Ru1 Ta2 in #123 by r²SCAN => phonon-limited in-plane resistivity ρ$_{ab}$ at room temperature 41.21 μΩ·cm, c-axis electron-phonon resistivity at room temperature 89.81 μΩ·cm, electron-phonon coupling parameter 0.708, electronic MFP λ$_{e}$ (T = 300 K) 3.490 nm
C3 Nb1 Si2 in #119 by r²SCAN (remark: doubtful) => phonon-limited in-plane resistivity ρ$_{ab}$ at room temperature 107.2 μΩ·cm, c-axis electron-phonon resistivity at room temperature 304.0 μΩ·cm, electron-phonon coupling parameter 1.322, electronic MFP λ$_{e}$ (T = 300 K) 1.444 nm